When a neutral Mo vacancy in V3MoO6 (space group R32) is calculated with r2SCAN meta-GGA, the change of the net moment by a vacancy is 0.00 μB. We ran HSE06 hybrid DFT on CdIn2GeN4 (space group I-42m) and found that its calculated band gap is 1.15 eV. When Mg2 Nb2 O7 (space group C2/m) is calculated with r2SCAN meta-GGA, the density is 3.88 g/cm³, the energy above competing phases is 65 meV/atom and the cohesive energy is 6.22 eV/atom. When MgB2C2 (space group Ibam) is calculated with the study of doping limits (r2SCAN, against HSE06's band edges), the n-type doping limit below the conduction-band bottom is -0.51 eV. We ran r2SCAN meta-GGA on In5 Sb3 Sn1 Te1 (space group P1) and found that its volume is 35.8 Å³ per atom. When Cu1 Ni4 Tb1 (space group Cmmm) is calculated with DFT (PBEsol) (remark: 4f levels left out), the calculated band gap is 0.00 eV. We ran r2SCAN meta-GGA on Ce1 Ge1 Ni1 (space group P6$_3$/mmc) and found that its net moment is 0.00 μB per atom. When Ag1 As3 Ge2 (space group Cc) is calculated with r2SCAN+rVV10, the density is 5.61 g/cm³, the energy above competing phases is 83 meV/atom, the cohesive energy is 3.38 eV/atom and the states at Fermi level is 0.05 per eV per atom. When Ag1 Er1 Se2 (space group P2$_1$2$_1$2$_1$) is calculated with HSE06 hybrid DFT (remark: 4f levels left out), the calculated band gap is 1.96 eV. We ran HSE06, as a correction to r2SCAN+rVV10 on a Se3 Si4 Te1(0 0 1) slab (space group Pmn2$_1$) and found that its ionisation energy by HSE06 is 4.46 eV and its electron affinity by HSE06 is 4.11 eV. When an Al1 O4 Sb1(0 1 0) slab (space group Cmmm) is calculated with the study of adsorption in HSE06+D4 (starting from r2SCAN's structures) (remark: at this coverage), the adsorption energy of H by HSE06+D4 is 1.234 eV. When the (20-1) surface of Cu8Au2Si (space group C2/m) is calculated with r2SCAN meta-GGA, the work function is 4.79 eV. We ran HSE06 hybrid DFT on In16 Mo1 Nb15 O48 (space group P1) and found that its calculated band gap is 0.59 eV. We ran HSE06 hybrid DFT on K2 Se4 Sn1 Zn1 (space group I-42m) and found that its net moment is 0.00 μB per atom. We ran r2SCAN meta-GGA on the (11-21) surface of Ce3Bi2S (space group P-3m1) and found that its work function is 3.13 eV. We ran HSEsol on Au1 Na1 Te1 (space group P6$_3$/mmc) and found that its density is 7.43 g/cm³ and its energy above competing phases is -13 meV/atom.